Simulation summary

When the removal of one surface atom as SiBr3(g) on initially bare Si(111)-(2×2) adatom–rest-atom surface after adsorption of 7.8 HBr per nm² (surface unit cell of 1.53 nm²) is calculated with HSE06//r2SCAN+rVV10 (remark: not checked against measurements; a rebuilt layer, which a real surface needn't reach; an upper bound), the ΔE_rem (minimum over sites found, any ligands supplied by the surface) is 1.80 eV.